[LAK on r2SCAN geometries] amorphous InGaZnO4 (cooled at 3 K/ps), O atom (bonded to 1 In, 1 Ga and 2 Zn at 1.87 to 2.24 Å), defect-free, quenched sample 2 (remark: such values missed their lab check; a learned potential made the glass): quadrupole coupling C_Q of ¹⁷O = -2.87 MHz